Simulation summary

germanium (Ge) [Fd-3m, no. 227], recoiling Ge atom, PKA coordinated by 4 Ge, 144-atom supercell, 0 K, recoil direction [-1 -0.48 0.9], 16° from the direction to a bonded neighbor, impact parameter 0.7 Å with the Ge atom 2.4 Å ahead by r2SCAN molecular dynamics (remark: not checked against measurements; from the kinematics of one head-on collision with a free atom) → minimum H ion energy to give the threshold recoil (for any lasting damage) 231 eV, minimum He ion energy to give the threshold recoil (for any lasting damage) 63.1 eV, minimum B ion energy to give the threshold recoil (for any lasting damage) 27.7 eV, minimum F ion energy to give the threshold recoil (for any lasting damage) 19.0 eV, minimum Ar ion energy to give the threshold recoil (for any lasting damage) 13.7 eV, minimum As ion energy to give the threshold recoil (for any lasting damage) 12.5 eV
AlN [P63mc], recoiling Al atom, wurtzite structure, bonded to 4 N, 192-atom cell at 0 K, kicked along [0.91 -0.22 -0.69 -1], 48° from pointing at a bonded neighbour, on a line that passes 0.9 Å from the N atom 4.3 Å ahead by r2SCAN molecular dynamics (remark: not checked against measurements; from the kinematics of one head-on collision with a free atom) → minimum H ion energy to give the threshold recoil (for any lasting damage) 295 eV, minimum He ion energy to give the threshold recoil (for any lasting damage) 91.1 eV, minimum B ion energy to give the threshold recoil (for any lasting damage) 50.2 eV, minimum F ion energy to give the threshold recoil (for any lasting damage) 42.3 eV, minimum Ar ion energy to give the threshold recoil (for any lasting damage) 42.6 eV, minimum As ion energy to give the threshold recoil (for any lasting damage) 52.7 eV
aluminum oxide (Al2O3), recoiling O atom, corundum structure, PKA coordinated by 4 Al, 190-atom supercell, T = 0 K, recoil away from a neighbor about 3° off that bond axis, 45° from the direction to a bonded neighbor, 60° from the c axis, impact parameter 1.0 Å with the O atom 4.5 Å ahead by r2SCAN molecular dynamics (remark: this method missed its lab check in oxides; from the kinematics of one head-on collision with a free atom) → minimum H ion energy to give the threshold recoil (for any lasting damage) 153 eV, minimum He ion energy to give the threshold recoil (for any lasting damage) 53.4 eV, minimum B ion energy to give the threshold recoil (for any lasting damage) 35.5 eV, minimum F ion energy to give the threshold recoil (for any lasting damage) 34.5 eV, minimum Ar ion energy to give the threshold recoil (for any lasting damage) 41.9 eV, minimum As ion energy to give the threshold recoil (for any lasting damage) 59.0 eV
carbon (C) [Fd-3m, no. 227], recoiling C atom, PKA coordinated by 4 C, 184-atom supercell, 0 K, recoil direction [-1 -0.32 -0.49], 54° from the direction to a bonded neighbor, impact parameter 0.4 Å with the C atom 2.9 Å ahead by r2SCAN molecular dynamics (remark: not checked against measurements; from the kinematics of one head-on collision with a free atom) → minimum H ion energy to give the threshold recoil (for any lasting damage) 143 eV, minimum He ion energy to give the threshold recoil (for any lasting damage) 54.7 eV, minimum B ion energy to give the threshold recoil (for any lasting damage) 41.1 eV, minimum F ion energy to give the threshold recoil (for any lasting damage) 43.2 eV, minimum Ar ion energy to give the threshold recoil (for any lasting damage) 57.7 eV, minimum As ion energy to give the threshold recoil (for any lasting damage) 86.1 eV
gallium arsenide (GaAs) [F-43m, no. 216], recoiling As atom, 144-atom cell, T = 0 K, struck atom bound to 4 Ga atoms, initial momentum tilted about 3° from [111] and 68° from the direction of a bonding partner, Ga atom 4.2 Å forward along the recoil axis at a lateral offset of 2.1 Å by r2SCAN molecular dynamics (remark: not checked against measurements; from the kinematics of one head-on collision with a free atom) → minimum H ion energy to give the threshold recoil (for any lasting damage) 218 eV, minimum He ion energy to give the threshold recoil (for any lasting damage) 59.2 eV, minimum B ion energy to give the threshold recoil (for any lasting damage) 25.9 eV, minimum F ion energy to give the threshold recoil (for any lasting damage) 17.7 eV, minimum Ar ion energy to give the threshold recoil (for any lasting damage) 12.6 eV, minimum As ion energy to give the threshold recoil (for any lasting damage) 11.4 eV
hafnia (HfO2), recoiling O atom, monoclinic baddeleyite structure, axes a < b < c, β = 99°, bonded to 4 Hf, 192-atom cell at 0 K, kicked along [0.17 -1 0.28], 30° from pointing at a bonded neighbour, on a line that passes 1.1 Å from the Hf atom 1.9 Å ahead by r2SCAN molecular dynamics (remark: this method missed its lab check in oxides; from the kinematics of one head-on collision with a free atom) → minimum H ion energy to give the threshold recoil (for any lasting damage) 153 eV, minimum He ion energy to give the threshold recoil (for any lasting damage) 53.4 eV, minimum B ion energy to give the threshold recoil (for any lasting damage) 35.5 eV, minimum F ion energy to give the threshold recoil (for any lasting damage) 34.5 eV, minimum Ar ion energy to give the threshold recoil (for any lasting damage) 41.9 eV, minimum As ion energy to give the threshold recoil (for any lasting damage) 59.0 eV
magnesium oxide (MgO) [Fm-3m, no. 225], recoiling O atom, primary knock-on atom with 6 bonds to Mg, initial velocity along [-0.73 -0.14 -1], 37° from head-on with a bonded neighbor, aimed 0.6 Å wide of the O atom 2.9 Å ahead, 184-atom system at 0 K by r2SCAN molecular dynamics (remark: this method missed its lab check in oxides; from the kinematics of one head-on collision with a free atom) → minimum H ion energy to give the threshold recoil (for any lasting damage) 117 eV, minimum He ion energy to give the threshold recoil (for any lasting damage) 40.6 eV, minimum B ion energy to give the threshold recoil (for any lasting damage) 27.0 eV, minimum F ion energy to give the threshold recoil (for any lasting damage) 26.2 eV, minimum Ar ion energy to give the threshold recoil (for any lasting damage) 31.8 eV, minimum As ion energy to give the threshold recoil (for any lasting damage) 44.8 eV
Si3N4, recoiling N atom, β-Si3N4 structure, off the threefold axes, bonded to 3 Si, 182-atom cell at 0 K, kicked along [-0.03 -0.1 0.13 1], 60° from pointing at a bonded neighbour, on a line that passes 0.3 Å from the Si atom 3.4 Å ahead by r2SCAN molecular dynamics (remark: not checked against measurements; from the kinematics of one head-on collision with a free atom) → minimum H ion energy to give the threshold recoil (for any lasting damage) 215 eV, minimum He ion energy to give the threshold recoil (for any lasting damage) 77.8 eV, minimum B ion energy to give the threshold recoil (for any lasting damage) 54.7 eV, minimum F ion energy to give the threshold recoil (for any lasting damage) 55.1 eV, minimum Ar ion energy to give the threshold recoil (for any lasting damage) 70.0 eV, minimum As ion energy to give the threshold recoil (for any lasting damage) 101 eV
silicon (Si) [Fd-3m, no. 227], recoiling Si atom, PKA coordinated by 4 Si, 144-atom supercell, 0 K, recoil direction [0.84 -0.49 -1], 15° from the direction to a bonded neighbor, impact parameter 0.6 Å with the Si atom 2.3 Å ahead by r2SCAN molecular dynamics (remark: not checked against measurements; may be too low, as the damage wasn't relaxed; from the kinematics of one head-on collision with a free atom) → minimum H ion energy to give the threshold recoil (for any lasting damage) 102 eV, minimum He ion energy to give the threshold recoil (for any lasting damage) 31.4 eV, minimum B ion energy to give the threshold recoil (for any lasting damage) 17.1 eV, minimum F ion energy to give the threshold recoil (for any lasting damage) 14.2 eV, minimum Ar ion energy to give the threshold recoil (for any lasting damage) 14.1 eV, minimum As ion energy to give the threshold recoil (for any lasting damage) 17.3 eV